ruthenium (Ru) (P6₃/mmc), ordered Cr-for-Ru substitution (1 per 16 Ru sites), charge-neutral Ru₁₅Cr cell with P-6m2 symmetry, under [0001] uniaxial tensile stress, remaining stresses zero; r²SCAN (remark: not checked against measurements; earlier instabilities weren't tested; the pure host has one before its peak); theoretical tensile strength, taken at the first true-stress peak 37.0 GPa; engineering strain at the peak of the tensile stress–strain curve 12.5 %; change in ideal tensile strength relative to the pure host -18.6 %
germanium (Ge) (Fd-3m), ordered Zn-for-Ge substitution (1 per 16 Ge sites), charge-neutral Ge₁₅Zn cell with F-43m symmetry, under [111] uniaxial tensile stress, remaining stresses zero; HSE06 on r2SCAN geometries (remark: not checked against measurements; a rough estimate, from a coarse k-mesh; earlier instabilities weren't tested); ideal tensile strength estimated at the r2SCAN peak strain 14.3 GPa
Bi substituting for Al at the Σ9 (221)[1-10] symmetric tilt grain boundary in fcc Al, one Bi atom per 0.48 nm² of boundary, pulled along its normal at 0 K with the lateral lattice held, 80-site bicrystal 5.6 Å across at its narrowest with boundaries 14 Å apart; r²SCAN (remark: not checked against measurements; a rearranged structure's, as it gave way in part first, so it may depend much on the loading steps; usually a few % past an instability); ideal tensile strength (ITS, max. normal stress) 6.5 GPa
InP (F-43m), ordered alloy with B on 1 of 8 In sites, neutral In7BP8 cell of symmetry F-43m, in tension along [111], other stresses relaxed; r²SCAN (remark: not checked against measurements; the structure may change to another form before the highest stress; earlier instabilities weren't tested; the guest probably rearranges at a first, lower peak); ideal tensile strength (a later, higher peak of the true stress) 10.8 GPa
barium zirconate (BaZrO₃) (Pm-3m), cubic perovskite, uniaxial tension along [100], lateral stresses relaxed; GGA-PBEsol (remark: the same calculation in r2SCAN missed its lab check; in r2SCAN an instability sets in before the peak); theoretical tensile strength, taken at the first true-stress peak 21.9 GPa
cadmium sulphide (CdS) (P6₃mc), wurtzite phase, under uniaxial tensile stress in the [0001] direction; RPBE (remark: the same calculation in r2SCAN missed its lab check); theoretical tensile strength, taken at the first true-stress peak 6.62 GPa
nickel germanide (NiGe) (Pnma), MnP structure with b < a < c, under uniaxial tensile stress in the [100] direction; RPBE (remark: the same calculation in r2SCAN missed its lab check); theoretical tensile strength, taken at the first true-stress peak 10.8 GPa
Ru segregated to a substitutional site at the Σ5 (210)[001] STGB in fcc Cu, boundary decorated with one Ru atom per 0.14 nm², elongated along its normal at 0 K with the cross-section held fixed, bicrystal cell of 30 sites, smallest width 3.6 Å, interboundary distance 12 Å; r²SCAN (remark: not checked against measurements; usually a few % past an instability); ideal tensile strength (ITS, max. normal stress) 22.3 GPa
gallium arsenide (GaAs) (F-43m), ordered N-for-As substitution (1 per 8 As sites), charge-neutral Ga₈As₇N cell with F-43m symmetry, under [111] uniaxial tensile stress, remaining stresses zero; HSE06 on r2SCAN geometries (remark: not checked against measurements; a rough estimate, from a coarse k-mesh; the structure may change to another form before the highest stress; earlier instabilities weren't tested); ideal tensile strength estimated at the r2SCAN peak strain 10.5 GPa
tungsten (W) (Im-3m), ordered Sc-for-W substitution (1 per 16 W sites), neutral W₁₅Sc supercell, space group Pm-3m, uniaxial tension along [100], transverse stresses relaxed; RPBE (remark: not checked against measurements; earlier instabilities weren't tested); theoretical tensile strength, taken at the first true-stress peak 26.8 GPa; engineering strain at the peak of the tensile stress–strain curve 15 %; change in ideal tensile strength relative to the pure host -2.3 %
hafnia (HfO₂) (Pca2₁), polar orthorhombic structure with a > c > b, pulled along [001], all other stress components relaxed to zero; GGA-PBEsol (remark: the same calculation in r2SCAN missed its lab check; the functionals may not fail in the same way); theoretical tensile strength, taken at the first true-stress peak 25.8 GPa
defect-free single crystal of CsCl-type NiAl, uniaxial tension normal to (112) at 0 K, lateral lattice fixed, no shear, minimal cell (slip suppressed); r²SCAN (remark: not checked against measurements); ideal tensile strength (ITS, max. normal stress) 29.7 GPa
scandium nitride (ScN) (Fm-3m), [100] tensile deformation with full transverse and shear relaxation; r²SCAN (remark: this method missed its lab check; in r2SCAN an instability sets in before the peak); theoretical tensile strength, taken at the first true-stress peak 24.1 GPa; σ_ideal/E 0.065
molybdenum (Mo) (Im-3m), ordered Ti-for-Mo substitution (1 per 16 Mo sites), neutral Mo₁₅Ti supercell, space group Pm-3m, uniaxial tension along [100], transverse stresses relaxed; RPBE (remark: not checked against measurements; earlier instabilities weren't tested); theoretical tensile strength, taken at the first true-stress peak 27.3 GPa; engineering strain at the peak of the tensile stress–strain curve 13.9 %
GaN (P63mc), ordered alloy with Al on 1 of 8 Ga sites, wurtzite structure, neutral Ga7AlN8 cell of symmetry P3m1, in tension along [0001], other stresses relaxed; RPBE (remark: not checked against measurements; earlier instabilities weren't tested); theoretical tensile strength, taken at the first true-stress peak 27.1 GPa; engineering strain at the peak of the tensile stress–strain curve 12.5 %; change in ideal tensile strength relative to the pure host 3.8 %
Ti5Si3 (P63/mcm), Mn5Si3-type structure, in tension along [2-1-10], other stresses relaxed; RPBE (remark: the same calculation in r2SCAN missed its lab check); theoretical tensile strength, taken at the first true-stress peak 25.3 GPa